DFT results

* non-crystalline Si₃N₄ with 4.3 surface NH₂ and 4.3 surface NH per square nanometer, reaction Mo(CO)6 → Mo(CO)5* + CO at a full inhibitor layer of 1,2,4-triazole (bound by triazole + NH2* → C2H2N3* + NH3; 3.4 per nm²), less one molecule per cell,, supercell area 1.16 nm², p_gas = 10 Pa: transition-state theory on HSE06-D3(BJ)//r2SCAN+rVV10 (remark: not checked against measurements; its edge-sharing tetrahedra may be unusually reactive; one patch of a glass that a learned potential made; the slab has a lower form; with estimated vibrations) log10(net TOF / s⁻¹) at 150 °C, without competing reactions -11.1, log10(net TOF / s⁻¹) at 250 °C, without competing reactions -9.0, log10(net TOF / s⁻¹) at 350 °C, without competing reactions -7.6
* bare W(110), reaction aniline → C6H6N* + H* (by C-H scission), 1.13 nm² cell, gas at 10 Pa: transition-state theory on r2SCAN+rVV10 (remark: this method missed its lab check on sticking probabilities; assumes that the H is carried off; with estimated vibrations) log10(net TOF / s⁻¹) at 150 °C, without competing reactions 3.9, log10(net TOF / s⁻¹) at 250 °C, without competing reactions 4.4, log10(net TOF / s⁻¹) at 350 °C, without competing reactions 4.3, log10(net TOF / s⁻¹) at 450 °C, without competing reactions 4.3
* a-SiO₂ with a surface OH coverage of 4.1 per nm², reaction O-H* + RuO4 → O-RuO3(OH)* at a full inhibitor layer of 2,2,6,6-tetramethyl-3,5-heptanedione (enol) (bound by Hthd + OH* → C11H19O2* + H2O; 1.4 per nm²), supercell area 1.45 nm², p_gas = 10 Pa: transition-state theory on optB88-vdW//r2SCAN+rVV10 (remark: not checked against measurements; one patch of a glass that a learned potential made; the product can fall back, so it assumes a further step that takes 1 s; the reference layer relaxed to a lower form; the slab has a lower form; with estimated vibrations) log10(net TOF / s⁻¹) at 150 °C, without competing reactions -18.8, log10(net TOF / s⁻¹) at 250 °C, without competing reactions -17.6, log10(net TOF / s⁻¹) at 350 °C, without competing reactions -16.7
* clean (111) surface of copper, reaction [C6H13S]* + Hf(NMe2)4 → NMe2* + [C6H13S]Hf(NMe2)3 (Hf(NMe2)4 = tetrakis(dimethylamido)hafnium) at a full inhibitor layer of hexanethiol (bound by HexSH → C6H13S* + ½ H2; 6.1 per nm²), less one molecule per cell,, supercell area 1.48 nm², p_gas = 10 Pa: transition-state theory on r2SCAN+rVV10 (remark: not checked against measurements; from a constrained structure, not a true saddle; the final products' energy is unknown; with estimated vibrations) log10(net TOF / s⁻¹) at 150 °C, without competing reactions -64.0, log10(net TOF / s⁻¹) at 250 °C, without competing reactions -52.8, log10(net TOF / s⁻¹) at 350 °C, without competing reactions -45.2
* bare Pt(111), reaction MoCl5 → MoCl4* + Cl* at a full inhibitor layer of trimethoxy(propyl)silane (bound by Si(nPr)(OMe)3 → SiC6H15O3* + ½ H2; 1.8 per nm²), less one molecule per cell,, 1.67 nm² cell, gas at 10 Pa: transition-state theory on optB88-vdW//r2SCAN+rVV10 (remark: not checked against measurements; its electronic state is in doubt; the product can fall back, so it assumes a further step that takes 1 s; with estimated vibrations) log10(net TOF / s⁻¹) at 250 °C, without competing reactions 0.5, log10(net TOF / s⁻¹) at 400 °C, without competing reactions 0.6, log10(net TOF / s⁻¹) at 550 °C, without competing reactions 0.6
* amorphous Al2O3 with 7.2 OH per nm², reaction O-H* + Ru(tmm)(CO)3 → O-Ru(CO)3(tmm·H)* (Ru(tmm)(CO)3 = tricarbonyl(trimethylenemethane)ruthenium) at a full inhibitor layer of (dimethylamino)trimethylsilane (bound by SiMe3(NMe2) + H* → SiC3H9* + C2H7N; 2.7 per nm²), less one molecule per cell,, 1.11 nm² cell, gas at 10 Pa: transition-state theory on rev-vdW-DF2//r2SCAN+rVV10 (remark: not checked against measurements; one patch of a glass that a learned potential made; the product can fall back, so it assumes a further step that takes 1 s; the slab has a lower form; with estimated vibrations) log10(net TOF / s⁻¹) at 150 °C, without competing reactions -11.8, log10(net TOF / s⁻¹) at 250 °C, without competing reactions -12.2, log10(net TOF / s⁻¹) at 350 °C, without competing reactions -12.5
* bare TiN(100), reaction MoCl5 → MoCl5* (between the inhibitors) at a full inhibitor layer of methanethiol (bound by MeSH → CH3S* + ½ H2; 6.2 per nm²), 1.78 nm² cell, gas at 10 Pa: transition-state theory on rev-vdW-DF2//r2SCAN+rVV10 (remark: not checked against measurements; from a constrained structure, not a true saddle; its electronic state is in doubt; the adsorbed precursor is ionized, so this holds only at about one per cell; the product can fall back, so it assumes a further step that takes 1 s; the top may be a constrained point on the way into the layer; with estimated vibrations) log10(net TOF / s⁻¹) at 250 °C, without competing reactions 1.7, log10(net TOF / s⁻¹) at 400 °C, without competing reactions -2.1, log10(net TOF / s⁻¹) at 550 °C, without competing reactions -4.4
* bare Mo(110), reaction [C5H7O2]* + Mo(NMe2)4 → NMe2* + [C5H7O2]Mo(NMe2)3* (Mo(NMe2)4 = tetrakis(dimethylamido)molybdenum) at a full inhibitor layer of acetylacetone (enol) (bound by Hacac → C5H7O2* + ½ H2; 3.3 per nm²), 1.54 nm² cell, gas at 10 Pa: transition-state theory on rev-vdW-DF2//r2SCAN+rVV10 (remark: not checked against measurements; from a constrained structure, not a true saddle; the final products' energy is unknown; with estimated vibrations) log10(net TOF / s⁻¹) at 150 °C, without competing reactions -53.6, log10(net TOF / s⁻¹) at 250 °C, without competing reactions -44.4, log10(net TOF / s⁻¹) at 350 °C, without competing reactions -38.1
* amorphous Ta2O5 with 4.7 OH per nm², reaction [C6H5N]H* + Hf(NMe2)4 → [C6H5N]Hf(NMe2)3* + HNMe2 (Hf(NMe2)4 = tetrakis(dimethylamido)hafnium) at a full inhibitor layer of aniline (bound by aniline + OH* → C6H6N* + H2O; 3.9 per nm²), 1.27 nm² cell, gas at 10 Pa: transition-state theory on rev-vdW-DF2//r2SCAN+rVV10 (remark: not checked against measurements; from a constrained structure, not a true saddle; one patch of a glass that a learned potential made; the slab has a lower form; with estimated vibrations) log10(net TOF / s⁻¹) at 150 °C, without competing reactions -21.4, log10(net TOF / s⁻¹) at 250 °C, without competing reactions -18.6, log10(net TOF / s⁻¹) at 350 °C, without competing reactions -16.7
* clean (0001) surface of ruthenium, reaction Ru(tmm)(CO)3 → Ru(tmm)(CO)3* (between the inhibitors; Ru(tmm)(CO)3 = tricarbonyl(trimethylenemethane)ruthenium) at a full inhibitor layer of butylamine (bound by BuNH2 → C4H10N* + ½ H2; 2.5 per nm²), supercell area 1.57 nm², p_gas = 10 Pa: transition-state theory on rev-vdW-DF2//r2SCAN+rVV10 (remark: not checked against measurements; from a constrained structure, not a true saddle; the inhibitors move aside, over an unknown barrier; the top may be a constrained point on the way into the layer; with estimated vibrations) log10(net TOF / s⁻¹) at 150 °C, without competing reactions -8.9, log10(net TOF / s⁻¹) at 250 °C, without competing reactions -7.4, log10(net TOF / s⁻¹) at 350 °C, without competing reactions -6.3
* a-HfO₂ with a surface OH coverage of 6.7 per nm², reaction O-H* + HfCp(NMe2)3 → O-Hf(C5H5)(NMe2)2* + HNMe2 (HfCp(NMe2)3 = (cyclopentadienyl)tris(dimethylamido)hafnium) at a full inhibitor layer of (dimethylamino)trimethylsilane (bound by SiMe3(NMe2) + H* → SiC3H9* + C2H7N; 2.5 per nm²), less one molecule per cell,, supercell area 1.19 nm², p_gas = 10 Pa: transition-state theory on optB88-vdW//r2SCAN+rVV10 (remark: not checked against measurements; one patch of a glass that a learned potential made; with estimated vibrations) log10(net TOF / s⁻¹) at 150 °C, without competing reactions -0.7, log10(net TOF / s⁻¹) at 250 °C, without competing reactions -1.5, log10(net TOF / s⁻¹) at 350 °C, without competing reactions -2.4
* (2×1)-reconstructed Si(100) with each dimer capped by one OH and one H (OH groups all on the same side of the row), reaction Si-H* + aniline → Si-NHPh* + H2, supercell area 1.18 nm², p_gas = 10 Pa: transition-state theory on optB88-vdW//r2SCAN+rVV10 (remark: r2SCAN+rVV10 missed its lab check on sticking probabilities; with estimated vibrations) log10(net TOF / s⁻¹) at 150 °C, without competing reactions -12.2, log10(net TOF / s⁻¹) at 250 °C, without competing reactions -10.0, log10(net TOF / s⁻¹) at 350 °C, without competing reactions -8.5, log10(net TOF / s⁻¹) at 450 °C, without competing reactions -7.4
* Co(0001) surface with a full monolayer of hydrogen adsorbed at fcc sites, reaction BuSH → SH* + C4H9* (BuSH = butanethiol), supercell area 0.84 nm², p_gas = 10 Pa: transition-state theory on r2SCAN+rVV10 (remark: this method missed its lab check on sticking probabilities; the product can fall back, so it assumes a further step that takes 1 s; with estimated vibrations) log10(net TOF / s⁻¹) at 150 °C, without competing reactions -26.3, log10(net TOF / s⁻¹) at 250 °C, without competing reactions -24.0, log10(net TOF / s⁻¹) at 350 °C, without competing reactions -22.3, log10(net TOF / s⁻¹) at 450 °C, without competing reactions -21.1
* hydroxylated m-ZrO₂(1̄11) slab carrying 4.5 bridging OH per nm², reaction O-H* + MoO2Cl2 → O-MoO2Cl* + HCl at a full inhibitor layer of aniline (bound by aniline + OH* → C6H6N* + H2O; 2.3 per nm²), supercell area 1.33 nm², p_gas = 10 Pa: transition-state theory on r2SCAN+rVV10 (remark: not checked against measurements; from a constrained structure, not a true saddle; the products lie above the transition state; the separated products may be too high; with estimated vibrations) log10(net TOF / s⁻¹) at 250 °C, without competing reactions -3.3, log10(net TOF / s⁻¹) at 400 °C, without competing reactions 0.4, log10(net TOF / s⁻¹) at 550 °C, without competing reactions 1.3
* amorphous TiO2 with 4.1 OH per nm², reaction O-[C6H11]* + MoO2Cl2 → O-MoOCl2(O[C6H11])* at a full inhibitor layer of 3-hexyne (bound by hexyne + H* → C6H11*; 2.7 per nm²), less one molecule per cell,, 1.46 nm² cell, gas at 10 Pa: transition-state theory on rev-vdW-DF2//r2SCAN+rVV10 (remark: not checked against measurements; its electronic state is in doubt; one patch of a glass that a learned potential made; the product can fall back, so it assumes a further step that takes 1 s; with estimated vibrations) log10(net TOF / s⁻¹) at 250 °C, without competing reactions -9.0, log10(net TOF / s⁻¹) at 400 °C, without competing reactions -7.4, log10(net TOF / s⁻¹) at 550 °C, without competing reactions -8.2
* wurtzite-type CoO(0001) surface with a bridging OH coverage of 5.7 nm⁻² (model of the native oxide of Co), reaction Hacac → acac* + H* (by O-H scission; Hacac = acetylacetone (enol)), supercell area 1.40 nm², p_gas = 10 Pa: transition-state theory on rev-vdW-DF2//r2SCAN+rVV10 (remark: this method missed its lab check on sticking probabilities; a higher saddle may lie on the way; the product can fall back, so it assumes a further step that takes 1 s; the saddle may be that of another motion; this method nearly closes the oxide's gap) log10(net TOF / s⁻¹) at 150 °C, without competing reactions 3.6, log10(net TOF / s⁻¹) at 250 °C, without competing reactions 0.3, log10(net TOF / s⁻¹) at 350 °C, without competing reactions -2.0, log10(net TOF / s⁻¹) at 450 °C, without competing reactions -3.6